First-principles data

- wurtzite-derived Mg2SbN3, carbon-for-nitrogen substitution (C_N), site 4a at 0 0.35 0.88: r2SCAN with HSE06 band edges (remark: further charges may be stable) zero-phonon transition energy for hole capture by the q = -1 defect 1.45 eV, Franck–Condon shift for hole capture at charge -1 0.46 eV, average phonon energy ⟨ħω⟩ for hole trapping at a defect of charge -1 53 meV, lower bound on the Huang–Rhys factor S for hole capture in charge state -1 8.6, crossing-point barrier for nonradiative multiphonon hole capture by the center in charge state -1 0.53 eV, luminescence band maximum for radiative capture of a hole by the defect with charge -1 0.99 eV
- La5Sn2O12 (C2/m), (001) surface, ending in half a plane of La over 2 O and La: r²SCAN surface energy σ 0.90 J/m2
- ordered MgTe0.75S0.25 (Pmn21, no. 31), sulfur-site vacancy (V_S): HSE06 (remark: further charges may be stable) ε(+2/0) − Ev 1.38 eV, Ec − ε(+2/0) 1.96 eV, ε(0/−1) − Ev 3.09 eV, Ec − ε(0/−1) 0.25 eV
- InZnAgTe3 (Cm, no. 8), zinc-site vacancy (V_Zn): r2SCAN+rVV10 with HSE06 band edges (remark: further charges may be stable) ε(−1/−2) − Ev 0.31 eV, Ec − ε(−1/−2) 0.71 eV
- Zr3AsN (Cmcm, no. 63), (130) surface, top layer As, then Zr: r²SCAN work function φ 3.51 eV
- 2H-WSe2 (P63/mmc), N on Se's site next to Ta on W's site: r²SCAN pair binding energy (> 0 is attractive) for (N_Se–Ta_W)^{-1} from N_Se^{0} + Ta_W^{-1} 0.05 eV, pair binding energy (> 0 is attractive) for (N_Se–Ta_W)^{-2} from N_Se^{-1} + Ta_W^{-1} -0.41 eV
- Sn4Zn3BaO12 (Im-3, no. 204), zinc-on-tin antisite defect (Zn_Sn), in the growth that favours it most: r2SCAN with HSE06 band edges formation energy with the Fermi level at midgap 2.89 eV
- Nb3Si (I-4, no. 82), (101) surface, top layer Nb, then Nb and Nb: r²SCAN work function φ 3.88 eV
- copper indium sulfide (Pna21, no. 33), (010) surface, top layer S, then CuIn: r²SCAN average surface stress (fxx + fyy)/2 (positive in tension) 0.0 N/m
- Mg2AsN3 (Cmc21, no. 36), vanadium-for-magnesium substitution: r2SCAN with HSE06 band edges FWHM at 300 K of the luminescence from electron capture by a centre of charge +2 0.58 eV
- K3CeP2S8 (P21/c), (12-1) surface, ending in K4S2 over K2Ce2S10: r2SCAN+rVV10 site-projected magnetic moment of the outermost Ce atoms 1.00 μB
- InSiS3 (C2/m, no. 12), phosphorus-for-sulfur substitution (P_S), site 4i at 0.31 0 0.11, in the growth that favours it most: r2SCAN+rVV10 with HSE06 band edges formation energy with the Fermi level at midgap 0.88 eV
- Ag3F5 (C2/m): r²SCAN dNN(Ag–F) 2.07 angstrom
- monoclinic MnSO3·3H2O, (10-1) surface, top layer H (out of OH), then OH, OH, S, O (out of OH), H, O, Mn, OH2, O, O, OH2, Mn, O, H, OH, S, OH, OH, OH, OH, S, OH and H, from the bulk band edges: HSE06 ionisation energy 6.80 eV
- Al2LaGe2 (P-3m1, no. 164), neutral aluminum-site vacancy (V_Al), Al-rich: r²SCAN E_f (unrelaxed) 0.73 eV
- AuCuF5 (P-1, no. 2), (011) surface, top layer F, then F and CuAuF: r²SCAN change in distance of the outermost F atoms from the slab midplane on relaxation -0.03 angstrom
- AlScTeO6 (P-31c, no. 163), aluminum-on-tellurium antisite defect (Al_Te), in the growth that favours it most: r2SCAN with HSE06 band edges (remark: further charges may be stable) formation energy with the Fermi level at midgap 3.08 eV
- IrRhTi2As2 (Pm, no. 6), oxygen-for-arsenic substitution (O_As), site 1a at 0.37 0 0.12: r2SCAN with HSE06 band edges (remark: further charges may be stable) zero-phonon transition energy for hole capture by the q = -2 defect 0.99 eV, Franck–Condon shift for hole capture at charge -2 0.15 eV, average phonon energy ⟨ħω⟩ for hole trapping at a defect of charge -2 29 meV, crossing-point barrier for nonradiative multiphonon hole capture by the center in charge state -2 1.20 eV, luminescence band maximum for radiative capture of a hole by the defect with charge -2 0.85 eV, photoluminescence linewidth at 300 K for recombination of a valence-band hole with the defect in charge state -2 0.22 eV
- Ta2Hf2C3 (C2/m, no. 12), (100) surface, top layer Hf, then Ta and, on the other side, top layer C, then Hf: r²SCAN average surface energy 3.43 J/m2, azimuthally averaged mean surface stress (tensile > 0) -0.2 N/m
- C18H12Lu2O14 (P-1), S on O's site, site 2i at 0.25 0.99 0.61: r2SCAN+rVV10 with HSE06 band edges unpaired-electron count n_unp at a net charge of +1 1, unpaired-electron count n_unp at a net charge of 0 0.00
- Ba3GaSb3 (Pnma), (100) surface, ending in 3 Ba (out of Ba3Sb3) over 3 Sb (out of Ba3Sb3), 2 Ga, Ba3Sb3, Ba3Sb3, 2 Ga, Ba3Sb3, Ba3Sb3 and 2 Ga, from the bulk band edges: HSE06 ionisation energy 3.25 eV
- ScCoSm2O6 (P21/c, no. 14), hydrogen in an interstitial position (H_i): r2SCAN with HSE06 band edges photoluminescence linewidth at 300 K for recombination of a valence-band hole with the defect in charge state 0 0.70 eV
- SrCuSbOSe2 (P21/m), Te on Sb's site: r2SCAN with HSE06 band edges ε(−1/−3) − Ev 1.55 eV, Ec − ε(−1/−3) 0.32 eV
- IrY3O6 (R-3, no. 148), (21-34) surface, top layer YO2, then YIrO2, from the bulk band edges: HSE06 ionisation energy 4.38 eV